DFT results

We ran r2SCAN with HSE06 band edges on O_P in Ba3(BO3)P (space group P63/mmc, #194) (under the most favorable growth conditions for the defect) and found that its formation energy with Fermi level at valence band top (charge +1) is 0.36 eV. When Ni_Hf in Sr7Hf(BO3)6 (space group R-3, #148) (under the most favorable growth conditions for the defect) is calculated with r2SCAN with HSE06 band edges (remark: further charges may be stable), the formation energy with Fermi level at valence band top (charge 0) is 1.23 eV, the formation energy with Fermi level at valence band top (charge -1) is 3.09 eV, the formation energy with Fermi level at valence band top (charge -2) is 5.33 eV, the formation energy with Fermi level at valence band top (charge -3) is 10.81 eV and the formation energy with Fermi level at valence band top (charge -4) is 16.82 eV.